r2SCAN+rVV10 with HSE06 band edges predicts that Pnma MoO3(100) on Fd-3m MgSc2S4(100) has a valence band offset of MoO3 with respect to MgSc2S4 of -0.17 eV and a conduction band offset of MoO3 with respect to MgSc2S4 of 0.42 eV. r2SCAN+rVV10 gives a film of Pt(111) on scheelite-type SrMoO4(112) an equilibrium interfacial distance d0 of 1.92 angstrom. HSE06 hybrid DFT gives Ga segregated on the Si site at the C49-TiSi2(010)/Si(001) contact interface (impurity sheet density 1.69×10¹⁴ cm⁻²) (remark: a nearly equal site gives another shift; the contact is strongly strained; an idealized interface; the same calculation in r2SCAN failed its lab check) an energy difference ΔE for Si-site substitution in bulk-like Si, measured from the main interface site of 1.17 eV, an E(Si site, 3rd atomic layer of Si) − E(main interface site) of 0.57 eV, a substitutional impurity energy in the first atomic plane of silicon, referenced to the principal interfacial site of 0.00 eV, a substitutional site energy on the Si site in the first atomic layer of C49-TiSi2, relative to the main interface site of 0.11 eV and a relative energy of a dopant substituting for Si in bulk C49-TiSi2 (main interface site = 0) of 0.42 eV. r2SCAN meta-GGA gives TiNi3 on 6H-SiC(0001) an interfacial energy γ of 1.40 J/m².